Calculated properties

1. Y4InSnC2 (P-6m2): HSE electronic density of states near the Fermi level (within about 0.4 eV) 0.322 states/eV per atom
2. CuMnBr$_{6}$ (C2/m), point defect Fe$_\text{Cu}$, site fraction 1/4: r²SCAN+rVV10 electronic density of states near the Fermi level (within about 0.4 eV) 0.378 states/eV per atom, spin polarization P close to the Fermi level 18.95 %, total spin moment m$_{s}$ of the cell 21 μ_B, largest atomic spin magnetic moment 3.946 μ_B
3. Ti$_{2}$AlC MAX phase, point defect Ru$_\text{Ti}$, site fraction 1/16: HISS electronic density of states near the Fermi level (within about 0.4 eV) 0.299 states/eV per atom
4. ScFe$_{8}$Al$_{3}$ (P3m1), neutral point defect V$_\text{Fe}$ (site 1 of 4), 36-atom supercell: GGA-PBEsol (remark: doubtful) electronic density of states near the Fermi level (within about 0.4 eV) 1.018 states/eV per atom, spin polarization P close to the Fermi level -0.97 %, total spin moment m$_{s}$ of the cell 21.74 μ_B, largest atomic spin magnetic moment 1.580 μ_B
5. CaLa$_{2}$Bi$_{9}$ (P4/mmm): HSE electronic density of states near the Fermi level (within about 0.4 eV) 0.477 states/eV per atom
6. ZrNi$_{2}$Si$_{2}$ (I4/mmm), point defect Pd$_\text{Ni}$, site fraction 1/10: r²SCAN+rVV10 electronic density of states near the Fermi level (within about 0.4 eV) 0.571 states/eV per atom
7. V5Al4 (I4/mmm), Nb substituting for V (next to 6 Al and 6 V), 1 in 15: HSE electronic density of states near the Fermi level (within about 0.4 eV) 0.394 states/eV per atom
8. Ti2Pt2SSe7 (P3m1), neutral S-on-Se antisite (site 4 of 7), 36-atom cell: r²SCAN+D3(BJ) electronic density of states near the Fermi level (within about 0.4 eV) 0.301 states/eV per atom
9. La$_{2}$NiN$_{2}$ (I4/mmm), neutral point defect V$_\text{N}$, 25-atom supercell: HSEsol electronic density of states near the Fermi level (within about 0.4 eV) 0.175 states/eV per atom
10. CaLa$_{2}$Zn (P4/mmm): HSE electronic density of states near the Fermi level (within about 0.4 eV) 0.798 states/eV per atom
11. In$_{5}$AlAs$_{6}$ (P$\bar{1}$), neutral point defect V$_\text{In}$ (site 1 of 3), 36-atom supercell: HSE electronic density of states near the Fermi level (within about 0.4 eV) 0.301 states/eV per atom
12. CaAuAl (P4/nmm), point defect In$_\text{Al}$, site fraction 1/8: v2-sregTM electronic density of states near the Fermi level (within about 0.4 eV) 0.454 states/eV per atom
13. Heusler MnCo2Si (Fm-3m), As substituting for Si, 1 in 8: HSEsol electronic density of states near the Fermi level (within about 0.4 eV) 0.237 states/eV per atom, spin polarization P close to the Fermi level 42.22 %, total spin moment m$_{s}$ of the cell 41.26 μ_B, largest atomic spin magnetic moment 3.493 μ_B
14. SnHgMg$_{2}$S$_{3}$Te (Imm2): r²SCAN-L electronic density of states near the Fermi level (within about 0.4 eV) 0.142 states/eV per atom
15. Y$_{4}$Bi$_{3}$ (I$\bar{4}$3d), neutral point defect Y$_\text{i}$, 28-atom supercell: r²SCAN+SOC electronic density of states near the Fermi level (within about 0.4 eV) 0.884 states/eV per atom
16. Nb$_{3}$W$_{2}$Mo (P4mm): HSE electronic density of states near the Fermi level (within about 0.4 eV) 0.594 states/eV per atom